Q: What does HSE06 give for zinc-blende niobium(III) nitride (pressure: 1.5 GPa) (remark: doubtful: it includes the strain energy of another functional's geometry)?
A: The enthalpy difference with respect to the P63/mmc structure is 316.1 meV/atom.